Within DFT-PBEsol, beta-tin Ge [I41/amd] is found to have a D_calc of 6.57 g/cm^3 and a density of states at the Fermi level of 0.38 per eV per atom. In the lab, Ge (diamond cubic, Fd-3m) shows a density of 5.323 g/cm³ (293 K). Li5BiS4 [R-3m] was studied in DFT (r2SCAN), where its D_calc equals 3.34 g/cm^3, its E_hull (compound itself excluded from the hull) equals 18 meV/atom and its cohesive energy (E_coh) equals 3.43 eV atom⁻¹. BaAl₂Te₄ [P4/nbm, no. 125] was studied in r2SCAN+rVV10, where its D_calc equals 4.75 g/cm^3, its E_hull (compound itself excluded from the hull) equals -69 meV/atom and its cohesive energy (E_coh) equals 3.88 eV atom⁻¹. HgAu2GeTe4 [I222] was studied in r2SCAN+rVV10, where its D_calc equals 8.22 g/cm^3 and its cohesive energy (E_coh) equals 2.86 eV atom⁻¹.